Compound	Space group	System	Theory	Result
tetragonal Co2NiSi6	No. 139	(101) face, 3.7 Å thick	DFT (PBE)	work function Φ 4.80 eV
YGe3	C2/c	-	DFT (PBEsol)	density of states within about 0.4 eV of the Fermi energy 0.329 states/eV per atom